- Ag2GeSiTe4 (Fmm2): DFT (PBEsol) bulk modulus 39 GPa
- tetragonal Ca2Pd2Bi (P4/mbm, no. 127): DFT (PBEsol) bulk modulus 64 GPa
- tetragonal Ti3Zn2Ga (P4/mmm, no. 123): DFT (PBEsol) bulk modulus 125 GPa
- tetragonal BeZnSn2As4 (I-42m, no. 121): PET-MAD-S 1.6 (machine-learned potential) bulk modulus 61 GPa
- Pb3CdTe4 (Cmmm): PET-OMAD-S (machine-learned potential) bulk modulus 44 GPa
- tetragonal WPt8 (I4/mmm, no. 139): DFT (PBEsol) bulk modulus 295 GPa
- tetragonal Zr2Pt2GaBi (I-42d, no. 122): DFT (PBEsol) bulk modulus 138 GPa
- orthorhombic Nb6Ag3Hg (Amm2, no. 38): PET-MAD-S 1.6 (machine-learned potential) bulk modulus 142 GPa
- tetragonal NaMg2AlSe4 (I-42m, no. 121): WC bulk modulus 37 GPa
- AuAsO4 (I-4): MACE-MPA-0 (machine-learned potential) bulk modulus 36 GPa
- monoclinic Pd3Au4Cu (C2/m, no. 12): DFT (PBEsol) bulk modulus 186 GPa
- trigonal Mg3Zn3S4Se2 (P3m1, no. 156): MACE-MPA-0 (machine-learned potential) bulk modulus 56 GPa